Relaxed structures from a DFT study of Al on Hf's site near the interface of amorphous HfO2 on amorphous Al2O3

They can include metastable forms and reference structures, such as a clean host or a free molecule. Learned potentials proposed many of the starting structures, and made any amorphous part.

A periodic cell (Al53Hf39O158, net moment 1 μB), relaxed in HSE06:
250
Lattice="11 0 0 0 11 0 0 0 23.3476" pbc="T T T"
O 2.691 3.021 0.034
O 0.679 4.729 0.118
Al 7.707 5.713 0.057
Hf 10.98 6.852 0.173
Hf 4.517 2.207 0.416
O 9.614 3.126 0.505
O 3.816 5.606 0.5
O 2.739 0.645 0.588
O 6.845 7.195 0.661
Hf 8.055 1.95 0.782
Hf 4.279 10.1 0.965
Hf 7.787 8.87 1.086
O 9.637 8.078 1.205
O 8.818 0.125 1.498
O 4.204 7.97 1.48
Al 10.595 0.162 1.574
O 0.648 1.693 1.706
O 7.409 4.951 1.65
O 1.154 7.785 1.654
O 6.226 9.998 1.757
O 4.959 3.754 1.943
Hf 5.279 5.777 1.931
O 4.558 1.181 2.148
Hf 10.918 3.873 2.083
O 10.111 5.647 2.185
O 7.127 1.798 2.642
O 3.05 10.037 2.652
Hf 2.499 0.946 2.793
O 1.639 4.163 2.934
O 0.066 10.187 2.911
Hf 2.712 8.004 3.078
Hf 10.56 8.175 3.055
O 8.214 9.059 3.146
O 3.694 6.261 3.244
Hf 8.36 5.262 3.427
Hf 7.21 10.883 3.444
O 9.484 3.451 3.52
O 6.494 6.412 3.546
Hf 5.361 2.692 3.657
O 1.068 7.047 4.039
O 3.569 1.924 4.213
O 9.281 6.998 4.176
O 8.91 0.448 4.445
O 1.367 0.911 4.45
O 7.021 3.898 4.398
Hf 2.525 5.032 4.444
O 4.484 4.341 4.573
Hf 7.39 7.917 4.747
O 6.164 9.682 4.683
O 3.202 8.532 4.945
Hf 8.423 2.4 5.001
O 6.463 1.439 5.098
O 10.702 8.958 5.086
Hf 10.798 10.952 5.231
O 1.871 3.465 5.553
Hf 5.77 5.469 5.729
O 7.783 5.948 5.685
O 5.664 7.469 5.884
Hf 10.89 7.13 5.99
Hf 4.615 9.253 6.031
O 4.155 0.231 6.142
Hf 2.61 1.591 6.089
O 10.282 1.892 6.051
O 10.273 5.099 6.087
O 1.658 5.958 6.158
O 8.293 8.675 6.269
O 1.423 10.941 6.738
O 8.261 3.184 6.818
O 4.373 2.8 6.942
O 4.05 5.524 6.964
Hf 0.787 4.154 7.09
Hf 5.646 1.239 7.214
O 1.089 8.143 7.345
Hf 8.585 5.125 7.423
O 9.939 10.577 7.369
O 7.75 0.87 7.51
O 6.473 4.972 7.609
Hf 7.958 9.886 7.666
O 5.893 10.131 7.729
O 1.652 2.386 7.839
Hf 2.72 6.877 7.763
O 9.688 6.969 7.774
O 3.774 8.643 7.902
Hf 9.521 1.766 7.967
Hf 0.706 9.93 8.283
O 10.166 3.778 8.365
Hf 4.83 4.158 8.492
O 1.501 5.386 8.537
O 3.952 0.813 8.751
O 5.983 2.45 8.874
O 0.068 0.772 9.347
O 8.517 9.241 9.432
Hf 4.365 9.919 9.438
O 8.511 5.474 9.494
O 4.002 6.049 9.453
Hf 2.235 1.652 9.658
O 3.226 3.557 9.699
O 2.178 10.339 9.737
Hf 9.504 7.299 9.807
O 8.975 2.154 9.935
O 0.12 8.606 9.926
O 2.016 7.394 9.959
O 5.884 8.456 10.065
Hf 2.155 5.189 10.409
O 0.846 3.655 10.539
Hf 9.628 4.014 10.485
O 5.907 10.961 10.477
Hf 5.546 1.957 10.783
O 5.613 4.059 10.796
O 10.648 5.988 10.961
Hf 4.72 7.114 11.003
Hf 7.338 9.61 11.089
O 3.669 8.855 11.192
Hf 10.213 0.856 11.252
O 3.692 1.52 11.272
Hf 1.549 8.977 11.428
O 8.486 7.846 11.492
O 1.284 1.396 11.627
O 8.296 0.295 11.758
O 8.308 4.402 12.019
O 3.219 6.042 12.009
O 10.182 2.691 12.119
Al 6.585 4.689 12.064
O 6.287 6.461 12.07
O 10.97 10.117 12.111
Al 0.886 3.122 12.246
O 6.461 2.102 12.625
Al 10.798 6.258 12.726
Al 2.751 1.201 12.759
O 1.126 7.472 12.84
O 0.75 4.778 13.027
Al 7.613 7.316 12.986
O 6.933 9.072 13.003
O 2.142 10.429 13.211
Al 8.13 1.349 13.292
O 2.261 2.893 13.37
O 9.148 6.284 13.538
Al 2.75 6.642 13.648
O 4.249 0.645 13.657
O 9.817 0.731 13.7
O 6.625 4.579 13.849
Al 0.319 10.682 13.882
Al 8.413 4.537 13.974
O 3.574 8.214 13.982
Al 5.634 1.576 14.141
O 8.632 2.803 14.284
Al 3.604 10.027 14.287
O 7.018 0.494 14.469
O 4.401 5.889 14.457
Al 1.539 4.091 14.666
O 6.805 7.3 14.731
Al 6.859 9.736 14.653
O 0.875 1.202 14.871
Al 10.216 2.116 14.905
Al 4.936 7.549 15.008
Al 5.414 4.627 15.106
O 1.956 5.843 15.068
O 10.821 9.654 15.228
O 5.229 2.823 15.348
O 10.822 3.84 15.271
O 5.205 9.511 15.268
O 8.228 9.21 15.637
O 8.418 5.201 15.785
O 3.066 10.809 15.788
Al 8.205 7.335 15.909
Al 2.184 1.347 16.047
O 2.377 3.2 15.991
O 9.967 7.095 16.194
O 9.67 1.25 16.347
Al 10.207 5.172 16.419
Al 9.327 10.453 16.368
Al 0.032 8.472 16.521
O 4.346 7.392 16.66
Al 2.205 6.253 16.813
O 5.851 4.887 16.856
Al 4.343 10.328 17.028
Al 5.489 2.427 17.133
O 1.608 7.928 17.154
O 5.275 0.76 17.29
Al 7.634 4.635 17.322
O 0.672 5.502 17.341
O 7.234 2.843 17.373
O 7.355 7.186 17.48
O 8.024 0.021 17.604
Al 8.537 1.694 17.595
O 10.348 9.733 17.649
O 2.431 1.57 17.756
Al 2.505 3.406 17.79
Al 5.622 7.654 17.805
O 9.527 4.312 17.892
O 3.155 5.204 17.875
O 5.557 9.373 18.047
O 2.949 10.107 18.212
O 4.368 3.195 18.359
Al 4.867 4.992 18.411
Al 2.106 8.691 18.681
Al 6.921 10.274 18.713
O 1.114 3.586 18.952
Al 0.099 5.105 19.034
O 7.593 5.12 19.063
O 5.317 6.584 19.13
O 9.156 2.052 19.184
Al 8.047 6.961 19.206
Al 2.67 0.569 19.263
O 9.786 6.739 19.277
Al 10.687 10.391 19.278
O 7.826 8.904 19.444
O 0.846 0.654 19.593
Al 8.78 3.837 19.601
O 0.65 8.972 19.648
O 3.064 7.993 19.948
O 1.13 6.268 19.995
O 6.75 0.501 20.067
Al 0.932 2.353 20.209
O 5.285 4.456 20.249
O 2.689 2.086 20.294
Al 10.927 7.522 20.332
Al 3.882 3.317 20.463
O 3.801 10.762 20.495
O 9.505 10.793 20.508
Al 8.3 1.286 20.591
O 10.213 4.285 20.556
Al 2.68 6.435 20.843
O 7.797 3.037 20.884
Al 5.778 6.108 20.905
O 7.305 7.033 20.906
Al 7.335 8.768 21.131
Al 4.043 9.011 21.053
Al 5.324 0.347 21.226
O 2.924 4.66 21.228
O 5.748 9.445 21.264
O 4.97 2.293 21.45
Al 6.326 3.502 21.644
O 4.402 6.992 21.642
O 0.438 2.468 21.937
O 10.602 7.943 21.959
O 6.442 5.123 22.326
Al 9.568 10.604 22.259
O 8.463 1.016 22.367
Al 10.336 4.011 22.366
O 8.269 9.376 22.512
O 1.997 6.674 22.553
O 3.458 9.075 22.737
O 9.358 5.563 22.832
O 5.211 0.376 23.008
Al 2.46 4.763 22.991
O 0.014 0.024 23.203
Al 3.563 7.325 23.248
Al 1.339 1.579 23.268
O 6.474 2.761 23.32

A periodic cell (Al52Hf40O158), relaxed in r2SCAN:
250
Lattice="11 0 0 0 11 0 0 0 23.3476" pbc="T T T"
O 10.907 0.174 0.037
O 2.683 3.013 0.007
Al 7.699 5.698 0.049
O 0.678 4.711 0.108
Hf 10.98 6.834 0.109
Hf 4.492 2.212 0.407
O 3.794 5.588 0.48
O 2.739 0.643 0.609
O 9.641 3.069 0.565
Hf 7.963 2.022 0.74
O 6.815 7.157 0.675
Hf 4.267 10.075 0.921
Hf 7.777 8.842 1.074
O 9.634 8.046 1.166
O 8.537 0.04 1.404
O 4.198 7.942 1.443
O 7.45 4.897 1.631
O 1.216 7.61 1.596
O 0.801 1.856 1.808
O 6.162 9.933 1.767
Hf 5.255 5.816 1.915
O 4.952 3.773 1.958
Hf 10.399 0.348 2.085
Hf 10.983 3.971 2.09
O 4.607 1.205 2.159
O 10.156 5.748 2.214
O 7.144 1.839 2.611
O 3.129 10.026 2.649
O 0.299 9.859 2.739
Hf 2.58 0.94 2.815
O 1.675 4.268 2.953
Hf 10.58 7.921 3.019
Hf 2.709 8.009 3.047
O 8.216 9.063 3.127
O 3.734 6.297 3.265
Hf 8.326 5.25 3.43
Hf 7.163 10.864 3.359
O 9.534 3.482 3.507
O 6.503 6.405 3.515
Hf 5.376 2.728 3.651
O 9.222 0.524 3.982
O 1.113 6.94 4.042
O 3.574 1.96 4.227
O 9.232 6.965 4.19
O 1.32 0.817 4.385
O 7.048 3.88 4.407
Hf 2.538 5.101 4.498
O 4.505 4.359 4.589
O 6.104 9.658 4.593
Hf 7.366 7.925 4.732
Hf 8.475 2.378 4.938
O 3.149 8.545 4.929
O 6.603 1.339 5.031
O 10.742 8.914 5.03
Hf 10.874 10.886 5.421
O 1.863 3.486 5.553
O 7.757 5.979 5.717
Hf 5.752 5.477 5.785
O 5.654 7.482 5.893
O 10.221 1.789 6.026
Hf 4.581 9.259 5.999
O 4.173 0.243 6.066
Hf 2.653 1.632 6.126
O 10.313 5.133 6.107
Hf 10.938 7.159 6.061
O 8.307 8.849 6.139
O 1.702 6.001 6.235
O 8.297 3.187 6.755
O 1.452 10.951 6.772
O 4.382 2.778 6.904
O 4.058 5.523 7.005
Hf 0.828 4.207 7.137
Hf 5.651 1.215 7.216
Hf 8.599 5.13 7.412
O 1.117 8.163 7.412
O 9.961 10.545 7.403
O 7.76 0.866 7.524
O 6.498 4.919 7.618
O 9.649 7.043 7.745
Hf 7.934 9.886 7.669
O 5.889 10.13 7.679
O 1.634 2.408 7.829
Hf 2.766 6.897 7.904
O 3.778 8.682 7.906
Hf 9.511 1.788 7.992
O 10.177 3.779 8.353
Hf 0.7 9.911 8.385
Hf 4.869 4.144 8.548
O 3.89 0.803 8.646
O 1.476 5.429 8.603
O 5.975 2.395 8.872
O 0.054 0.814 9.349
O 8.476 9.238 9.431
O 8.528 5.486 9.466
O 4.146 5.933 9.466
Hf 4.333 9.96 9.455
Hf 2.228 1.668 9.652
O 3.216 3.532 9.69
Hf 9.505 7.334 9.816
O 2.171 10.359 9.757
O 8.926 2.183 9.927
O 0.071 8.676 9.935
O 2.333 7.34 10.086
O 5.816 8.471 10.057
O 5.936 10.981 10.384
Hf 9.624 4.035 10.491
Hf 2.214 5.206 10.455
O 0.83 3.701 10.551
Hf 5.6 1.943 10.818
O 5.651 4.012 10.765
O 10.615 6.03 10.984
Hf 4.542 7.207 10.993
Hf 7.295 9.597 11.075
O 3.727 1.478 11.235
Hf 10.205 0.831 11.261
O 3.693 9.059 11.307
Hf 1.568 8.929 11.413
O 8.432 7.834 11.476
O 1.295 1.407 11.609
O 8.279 0.284 11.752
O 8.278 4.436 12.003
Al 6.543 4.761 12.033
O 10.167 2.674 12.111
O 3.263 5.93 12.106
O 6.179 6.508 12.05
O 10.977 10.114 12.114
Al 0.875 3.127 12.237
Al 2.763 1.192 12.733
O 6.476 2.077 12.655
Al 10.779 6.267 12.747
O 1.141 7.454 12.853
O 0.699 4.764 13.05
Al 7.544 7.322 12.969
O 6.906 9.09 13.006
O 2.131 10.438 13.223
Al 8.13 1.337 13.302
O 2.27 2.897 13.35
O 9.11 6.305 13.546
O 4.262 0.638 13.643
O 9.81 0.72 13.707
Al 2.758 6.617 13.68
O 6.593 4.587 13.825
Al 0.327 10.674 13.88
Al 8.383 4.541 13.955
O 3.573 8.201 13.989
Al 5.638 1.56 14.164
O 8.629 2.81 14.28
Al 3.599 10.021 14.267
O 7.029 0.49 14.506
O 4.381 5.879 14.524
Al 1.534 4.084 14.659
O 6.779 7.297 14.731
Al 6.856 9.732 14.665
O 0.873 1.21 14.863
Al 10.216 2.117 14.905
Al 4.926 7.544 15.025
Al 5.405 4.611 15.113
O 1.932 5.835 15.079
O 10.823 9.656 15.238
O 10.827 3.824 15.293
O 5.201 9.511 15.289
O 5.233 2.807 15.37
O 8.231 9.197 15.636
O 8.403 5.195 15.78
O 3.073 10.813 15.776
Al 8.204 7.318 15.887
Al 2.184 1.344 16.037
O 2.391 3.201 15.982
O 9.967 7.079 16.189
O 9.685 1.251 16.35
Al 10.209 5.164 16.411
Al 9.328 10.45 16.364
Al 0.022 8.464 16.523
O 4.315 7.405 16.68
Al 2.21 6.252 16.815
O 5.846 4.883 16.866
Al 4.345 10.313 17.013
O 1.598 7.923 17.149
Al 5.489 2.411 17.154
O 5.282 0.742 17.32
Al 7.63 4.635 17.324
O 0.677 5.487 17.337
O 7.233 2.841 17.391
O 7.35 7.189 17.469
O 8.022 0.03 17.589
Al 8.551 1.7 17.593
O 10.327 9.718 17.663
O 2.43 1.569 17.75
Al 2.488 3.404 17.779
Al 5.615 7.653 17.804
O 9.525 4.305 17.891
O 3.154 5.2 17.888
O 5.55 9.366 18.061
O 2.946 10.107 18.196
O 4.359 3.183 18.383
Al 4.866 4.992 18.415
Al 2.109 8.691 18.663
Al 6.911 10.288 18.691
O 1.106 3.569 18.952
Al 0.098 5.09 19.021
O 7.595 5.13 19.066
O 5.319 6.587 19.131
O 9.167 2.049 19.19
O 9.788 6.742 19.245
Al 8.052 6.979 19.191
Al 2.665 0.558 19.254
Al 10.669 10.38 19.298
O 7.843 8.931 19.433
O 0.838 0.643 19.582
Al 8.781 3.842 19.603
O 0.666 8.975 19.649
O 3.079 7.978 19.912
O 1.131 6.261 19.962
O 6.753 0.5 20.058
Al 0.923 2.333 20.21
O 5.289 4.459 20.241
O 2.677 2.062 20.303
Al 10.932 7.519 20.297
Al 3.884 3.289 20.412
O 3.806 10.746 20.484
Al 8.297 1.288 20.587
O 10.214 4.287 20.561
O 9.528 10.81 20.571
Al 2.688 6.415 20.791
O 7.794 3.047 20.884
Al 5.789 6.128 20.894
O 7.319 7.053 20.897
Al 4.051 8.992 21.034
Al 7.353 8.791 21.121
Al 5.323 0.351 21.216
O 2.928 4.64 21.186
O 5.753 9.444 21.29
O 4.977 2.274 21.407
Al 6.298 3.527 21.591
O 4.403 6.995 21.632
O 0.422 2.449 21.943
O 10.581 7.941 21.921
O 6.446 5.139 22.301
Al 9.541 10.663 22.342
O 8.404 1.048 22.367
Al 10.331 3.969 22.368
O 1.984 6.647 22.488
O 8.273 9.38 22.519
O 3.413 9.065 22.71
O 9.354 5.514 22.84
Al 2.456 4.75 22.947
O 5.217 0.391 23.011
Al 3.524 7.307 23.224
Al 1.304 1.575 23.316
O 6.412 2.835 23.293

A periodic cell (Al105Hf79O316, charge -1), relaxed in HSE06:
500
Lattice="11 11 0 -11 11 0 0 0 23.3476" pbc="T T T"
O 6.547 13.69 0.009
Al 3.3 18.238 0.037
O 0.732 4.682 0.125
Al -3.249 5.695 0.059
Hf 0.027 6.814 0.201
O 0.725 15.552 0.155
Hf 0.003 17.593 0.249
Hf 1.184 20.575 0.315
Hf -6.35 13.327 0.405
O -1.331 3.091 0.525
O 3.843 5.511 0.48
O -8.623 11.247 0.497
Hf 4.593 13.144 0.457
O -1.369 14.102 0.5
O 6.965 7.216 0.617
O 3.736 16.545 0.552
O -4.029 7.207 0.651
O 2.786 11.577 0.651
Hf -2.896 12.911 0.763
Hf 8.145 12.859 0.816
Hf 4.348 10.007 0.983
Hf -6.546 10.081 0.991
Hf -3.106 8.864 1.091
Hf 7.918 8.926 1.087
O -1.25 8.144 1.202
O 1.687 18.683 1.153
O -1.112 19.13 1.169
O -6.625 7.938 1.366
O 8.461 10.955 1.44
O 4.259 7.831 1.461
O -2.103 11.139 1.528
O -3.581 4.956 1.649
Al -0.332 11.148 1.56
O -3.542 15.965 1.6
O 0.959 2.006 1.678
O 1.237 7.726 1.656
O -4.668 10.05 1.715
O 0.714 12.692 1.7
Hf -5.685 5.778 1.875
Hf 5.322 5.818 1.919
O 6.197 9.762 1.857
O 4.994 14.722 1.923
O -6.647 12.163 1.965
O -5.964 14.756 1.957
O -0.831 16.596 2.047
Hf 0.005 3.868 2.129
O -0.881 5.674 2.116
Hf 0.033 14.8 2.141
O 4.647 12.107 2.185
O 0.736 20.923 2.277
O -3.987 12.736 2.542
O -7.695 9.982 2.632
O 3.148 9.951 2.679
Hf -8.695 11.802 2.741
O 7.214 12.836 2.703
Hf 2.549 11.846 2.83
O 0.206 10.187 2.873
O 1.631 4.41 3.027
Hf 2.776 7.94 3.099
Hf -0.353 8.19 3.07
O -2.718 9.082 3.147
O 1.643 15.278 3.058
Hf 2.832 19.023 3.074
Hf -0.431 19.411 3.116
O 8.369 9.038 3.161
O 3.829 6.24 3.344
O 3.794 17.281 3.266
Hf -2.593 5.28 3.395
Hf 7.304 10.888 3.365
Hf -2.591 16.255 3.364
O -4.482 6.437 3.522
Hf -3.709 10.904 3.461
O -1.474 14.458 3.515
O -4.421 17.44 3.512
O -1.462 3.499 3.558
Hf -5.696 13.634 3.656
Hf 5.39 13.678 3.658
O 1.082 18.252 3.668
O 1.123 7.111 4.076
O -7.52 12.848 4.116
O -1.659 7.011 4.176
O 3.584 12.902 4.205
O -1.617 17.977 4.159
O -3.926 14.916 4.343
O -3.937 3.937 4.377
O -2.037 11.526 4.446
O -9.736 11.821 4.44
O 8.949 11.49 4.471
O 1.374 11.946 4.471
Hf 2.59 5.061 4.579
O -4.813 9.71 4.634
O -6.474 15.244 4.603
O 4.537 15.286 4.564
Hf 2.64 16.113 4.6
Hf -3.568 7.938 4.731
Hf 7.447 7.916 4.751
O 6.338 9.711 4.765
O 3.262 8.511 4.947
O -7.799 8.5 4.961
Hf -2.559 13.458 5.04
Hf 8.407 13.454 5.009
O -0.277 20.142 4.989
O -0.26 9.002 5.086
O -4.511 12.464 5.07
O 6.465 12.498 5.136
Hf -0.174 10.985 5.293
Hf 10.756 11.091 5.485
O 1.856 3.451 5.553
O 1.94 14.51 5.6
Hf -5.257 5.536 5.662
O -3.224 6.003 5.687
Hf -5.226 16.492 5.684
O -3.214 16.985 5.706
O 5.733 7.502 5.877
O -5.253 7.552 5.895
Hf -0.152 7.144 6.01
Hf -6.371 9.258 6.024
Hf 4.652 9.253 6.038
O 1.385 17.066 6.024
Hf -0.413 18.184 6.047
O -0.794 5.107 6.113
O -6.833 11.239 6.084
O 4.172 11.23 6.101
Hf -8.374 12.595 6.08
Hf 2.623 12.605 6.118
O -0.7 12.985 6.1
O -0.871 16.088 6.093
O -0.722 2.021 6.152
O 1.575 5.951 6.196
O -2.632 8.74 6.208
O 8.534 8.576 6.251
O 3.831 16.805 6.501
O 3.992 5.562 6.829
O -9.589 11.006 6.822
O 1.416 10.957 6.754
O -2.822 3.199 6.858
O -6.67 13.764 6.896
O -2.807 14.164 6.865
O 4.387 13.817 6.985
Hf 0.689 15.151 7.026
Hf 0.727 4.129 7.09
Hf -5.365 12.223 7.215
Hf 5.655 12.226 7.179
O 0.948 19.205 7.308
Hf -2.475 5.155 7.418
O 1.078 8.143 7.369
O -1.077 10.612 7.361
O 9.91 10.61 7.419
O -4.654 5.008 7.534
O 7.737 11.833 7.487
O -3.266 11.863 7.52
O -4.588 15.952 7.547
Hf -2.491 16.089 7.473
Hf 7.937 9.841 7.591
Hf -3.064 9.884 7.641
O -5.122 10.128 7.681
O 5.902 10.113 7.699
Hf 2.591 17.954 7.658
O 1.651 2.41 7.843
Hf 2.688 6.88 7.827
O -1.354 6.997 7.774
O 1.596 13.395 7.83
O -1.351 17.914 7.832
O 3.784 8.642 7.882
O -7.287 8.689 7.868
Hf -1.497 12.764 8.016
Hf -1.572 1.813 8.054
Hf 0.659 9.916 8.307
O -0.887 3.8 8.402
O -0.878 14.793 8.388
Hf -6.21 15.122 8.442
O 1.523 16.355 8.411
Hf 0.664 20.934 8.364
O 1.505 5.328 8.534
Hf 4.919 15.04 8.597
O -7.096 11.806 8.691
O 3.887 11.786 8.668
O -5.058 13.446 8.855
O 6.016 13.35 8.916
O 4.143 16.895 9.307
O 0.015 0.815 9.367
O 4.127 5.909 9.381
O -2.561 9.244 9.413
O 8.403 9.221 9.373
Hf -6.689 9.945 9.437
Hf 4.308 9.925 9.435
O 0.033 11.78 9.351
O -2.555 5.492 9.476
O -2.558 16.471 9.519
Hf 2.23 12.64 9.615
Hf -8.789 12.651 9.647
O 3.24 3.497 9.701
O 2.144 10.317 9.709
O -8.861 10.35 9.743
O 3.209 14.502 9.657
Hf -1.539 7.336 9.812
O 0.036 8.665 9.898
Hf -1.544 18.316 9.853
O 0.021 19.672 9.914
O -2.109 2.184 9.974
O 2.281 7.284 10.011
O -5.203 8.476 10.026
O -2.065 13.166 9.951
O 2.27 18.303 9.952
O 5.8 8.45 10.054
Hf 2.229 16.218 10.292
Hf 2.226 5.18 10.393
O 5.875 10.942 10.428
O -5.104 10.986 10.404
Hf -1.403 4.06 10.502
Hf -1.395 15.034 10.509
O 0.824 3.725 10.566
O 0.812 14.794 10.565
Hf -5.471 12.971 10.798
O -5.382 15.014 10.821
O 5.624 14.981 10.773
Hf -6.466 7.152 10.865
Hf 4.54 7.154 10.938
Hf 5.595 12.894 10.86
O -0.458 6.028 10.991
O -0.457 17.043 11.013
Hf -3.734 9.612 11.072
Hf 7.267 9.589 11.07
O -7.355 8.972 11.242
O 3.716 12.485 11.249
Hf -0.807 0.842 11.284
Hf 1.529 8.893 11.343
O 3.648 8.983 11.257
Hf -0.791 11.84 11.27
O -7.32 12.467 11.261
Hf 1.532 19.884 11.358
O -2.61 7.85 11.473
O -2.601 18.853 11.489
O 1.262 1.418 11.621
O 1.293 12.444 11.578
O -2.719 11.266 11.757
O 8.255 11.273 11.754
O -2.761 4.43 12.009
Al -4.488 4.754 12.035
O -4.858 6.495 12.008
O -2.73 15.436 12.04
O 3.227 16.942 12.015
O -0.851 2.699 12.109
O 3.24 5.936 12.072
O 6.163 6.502 12.052
O -0.008 10.111 12.1
O -0.825 13.692 12.101
Al -4.461 15.755 12.057
O -0.021 21.104 12.104
Al 0.854 3.143 12.244
Al 0.875 14.17 12.23
O -4.548 13.051 12.637
Al -0.25 6.263 12.746
Al 2.741 12.204 12.734
O 6.462 13.064 12.685
O 1.118 7.44 12.826
Al -8.274 12.191 12.751
Al -0.243 17.259 12.767
O 1.126 18.436 12.83
Al -3.502 7.316 12.951
O -4.143 9.081 12.995
O 6.877 9.085 13.005
Al -3.485 18.322 12.978
O 0.657 4.765 13.078
O 0.643 15.76 13.114
O -8.881 10.443 13.235
O 2.123 10.465 13.229
Al -2.884 12.324 13.293
Al 8.115 12.325 13.31
O 2.232 2.898 13.367
O 2.233 13.893 13.369
O -1.924 6.304 13.539
O -1.917 17.326 13.572
Al 2.748 17.598 13.634
Al 2.734 6.615 13.658
O -6.77 11.642 13.668
O 4.242 11.647 13.66
O -1.177 11.729 13.677
O 9.814 11.726 13.679
O -4.426 4.59 13.825
O -4.41 15.587 13.848
Al -2.638 4.537 13.943
Al 0.328 10.667 13.873
Al 0.325 21.661 13.867
O -7.465 8.194 14.004
O 3.54 8.197 14.006
Al -2.622 15.531 13.965
Al -5.375 12.551 14.149
Al 5.628 12.541 14.192
O -2.381 2.804 14.277
Al -7.43 10.016 14.281
Al 3.574 10.022 14.27
O -2.375 13.796 14.272
O 4.367 5.871 14.516
O -3.988 11.471 14.495
O 7.024 11.468 14.513
O 4.372 16.871 14.485
Al 1.504 4.078 14.67
O -4.252 7.296 14.725
O 6.766 7.3 14.741
Al -4.176 9.709 14.654
Al 6.843 9.706 14.668
Al 1.512 15.073 14.686
O 0.853 1.196 14.877
Al -0.796 2.11 14.901
O 0.851 12.189 14.906
Al -0.795 13.099 14.909
Al -6.109 7.535 15.021
Al 4.904 7.537 15.024
O 1.919 5.829 15.075
Al -5.608 15.607 15.117
Al 5.392 15.615 15.114
O 1.948 16.824 15.078
O -0.2 9.633 15.214
O -0.187 20.636 15.218
O -0.191 3.811 15.319
O -5.827 9.499 15.297
O 5.182 9.507 15.278
O -0.179 14.793 15.347
O -5.769 13.797 15.368
O 5.226 13.814 15.369
O -2.795 9.177 15.621
O 8.226 9.173 15.634
O -2.612 5.197 15.777
O -7.943 10.81 15.795
O 3.056 10.793 15.788
O -2.578 16.179 15.799
Al -2.824 7.301 15.887
Al -2.782 18.286 15.875
O 2.372 3.193 15.99
Al -8.833 12.341 16.041
Al 2.185 12.333 16.048
O 2.393 14.186 15.997
O -1.053 7.075 16.191
O -1.019 18.066 16.206
Al -1.694 10.414 16.345
O -1.385 12.209 16.32
O 9.65 12.222 16.327
Al -0.811 5.166 16.42
Al 9.324 10.421 16.355
Al -0.766 16.157 16.438
Al 0.02 8.451 16.506
Al 0.043 19.451 16.507
O -6.706 7.352 16.682
O 4.358 7.39 16.688
Al 2.177 6.234 16.811
Al 2.256 17.247 16.816
O -5.157 15.867 16.87
O 5.836 15.873 16.871
Al -6.672 10.322 17.024
Al 4.353 10.297 16.998
O 1.598 7.914 17.144
Al 5.49 13.41 17.144
Al -5.513 13.416 17.15
O 1.61 18.916 17.161
Al -3.377 4.628 17.317
O 5.272 11.743 17.271
Al -3.375 15.653 17.341
O 0.651 5.496 17.355
O -5.726 11.745 17.352
O -3.763 13.842 17.395
O 7.231 13.833 17.359
O 0.706 16.498 17.359
O -3.679 7.181 17.478
O -3.609 18.129 17.477
O -0.669 9.709 17.634
O -3.005 10.97 17.605
O 8.028 10.996 17.603
Al -2.499 12.642 17.58
Al 8.524 12.674 17.574
O -0.646 20.705 17.637
Al 2.49 3.391 17.784
Al -5.415 7.626 17.82
Al 5.661 7.642 17.8
O -8.582 12.555 17.754
O 2.465 12.552 17.757
Al 2.521 14.39 17.792
O -1.488 4.327 17.898
O 3.139 5.197 17.874
O -1.427 15.346 17.938
O 3.183 16.171 17.896
O 5.573 9.36 18.027
O -5.49 9.345 18.052
O -8.068 10.09 18.213
O 2.97 10.071 18.208
Al 4.847 4.998 18.403
O -6.652 14.188 18.368
O 4.401 14.167 18.417
Al 4.898 15.973 18.454
Al 2.113 8.66 18.674
Al -4.125 10.244 18.705
Al 6.921 10.255 18.71
Al 2.099 19.67 18.689
O 1.114 3.571 18.955
Al 0.084 5.081 19.041
O 1.145 14.557 18.958
Al 0.133 16.076 19.044
O -3.433 5.117 19.052
O 5.336 6.577 19.126
O -1.839 12.997 19.15
O -3.372 16.104 19.09
O -1.872 2.068 19.158
O -5.705 6.578 19.177
Al -3.009 6.952 19.234
Al -0.297 10.37 19.249
Al -2.931 17.947 19.234
O -1.266 6.762 19.315
Al -8.35 11.538 19.259
Al 2.695 11.525 19.254
Al -0.33 21.382 19.254
O 7.782 8.863 19.437
O -3.293 8.87 19.495
O -1.208 17.796 19.476
Al -2.234 3.847 19.598
O 0.652 8.947 19.634
O -10.174 11.646 19.59
O 0.867 11.624 19.572
Al -2.179 14.794 19.583
O 0.657 19.988 19.68
O 1.106 6.252 19.995
O 3.059 7.96 19.951
O 1.141 17.254 19.98
O 3.048 18.949 19.953
O -4.267 11.418 20.107
O 6.721 11.484 20.052
Al 0.946 2.338 20.209
Al 0.982 13.313 20.202
O -5.698 15.443 20.22
Al -0.089 7.513 20.348
O -8.297 13.045 20.285
O 2.732 13.025 20.291
O 5.333 15.439 20.294
O 9.427 10.785 20.413
Al 3.959 14.235 20.421
Al -7.097 14.281 20.415
O -7.236 10.685 20.523
O -1.48 10.748 20.481
O 3.801 10.713 20.518
Al 8.26 12.306 20.545
Al 0.018 18.546 20.461
O -0.798 4.277 20.551
Al -2.69 12.227 20.572
O -0.744 15.203 20.563
Al 2.666 6.399 20.826
O -3.17 13.985 20.842
Al 2.707 17.34 20.804
Al 5.784 6.088 20.889
O 7.787 14.051 20.876
O -3.69 18.002 20.929
Al -5.275 6.097 20.995
O -3.74 7.001 20.966
Al 7.317 8.73 21.128
Al -7.021 8.926 21.131
Al 4.04 8.965 21.072
O 2.935 4.624 21.182
Al -3.738 8.743 21.196
Al -5.727 11.333 21.225
Al 5.329 11.305 21.246
O 2.981 15.565 21.164
O 5.745 9.413 21.285
O -5.977 13.277 21.385
O -5.336 9.402 21.483
O 5.017 13.243 21.475
O 4.407 6.952 21.632
Al -4.634 14.492 21.566
O -6.675 7.003 21.723
Al 6.349 14.479 21.707
O 0.453 2.495 21.924
O 0.495 13.397 21.932
O -0.357 7.935 21.987
Al -1.374 10.558 22.23
Al 9.487 10.632 22.163
O 0.018 19.102 22.165
O 8.451 12.031 22.314
O -4.536 16.095 22.295
Al -0.652 3.988 22.382
O -4.606 5.103 22.424
O 8.343 9.301 22.449
O -2.484 11.979 22.352
Al -0.617 14.881 22.358
O 1.931 17.407 22.443
O 2.013 6.615 22.54
O -2.706 9.369 22.502
O -1.583 16.558 22.744
O -1.611 5.538 22.813
O -7.883 9.032 22.768
O 3.472 9.009 22.765
O -10.976 10.979 22.883
Al 2.5 15.647 22.931
Al 2.487 4.686 22.952
O 5.261 11.305 23.038
O -5.894 11.436 22.993
Al 3.568 7.247 23.238
O 0.066 11.001 23.188
O -4.431 13.764 23.245
Al 1.314 1.658 23.292
O 2.793 2.905 23.256
Al 1.424 12.528 23.267
O 2.766 13.925 23.338
Al -3.263 16.722 23.341
